BaGa3Cd (No. 107); PBEsol (remark: without LO-TO splitting); highest optical phonon frequency at Γ: 176 cm^-1